## Al(CH₃CH(CH₂)CH₃)F* on Al-terminated RuAl(100)
r2SCAN+rVV10//rev-vdW-DF2 results
remark: the same calculation in rev-vdW-DF2 missed its lab check
formation energy (against Al(s), CH4(g), HF(g) and H2(g)): 0.39 eV